First-principles data

crystal & case & method & remark & quadrupole coupling C_Q of ¹¹⁵In [MHz] & field-gradient asymmetry η \\
\hline
amorphous-phase InGaZnO4 & In atom (with a share of the trapped electrons; neighbours O at 2.10, 2.13, 2.15 and 2.20 Å; nearest metal Ga at 2.97 Å; 3.29 Å from the defect) at interstitial H (charge -1; as a hydroxyl; nearest metals Zn at 2.4 Å, Ga at 2.4 Å, Zn at 2.7 Å, In at 3.1 Å and In at 3.3 Å) & DFT (r2SCAN) & such values missed their lab check, which had only other elements; a learned potential made the glass; metals trap two of the electrons, and in HSE06 such forms are almost never as stable as charge +1; includes a lasting rearrangement of the glass & 241 & 0.31 \\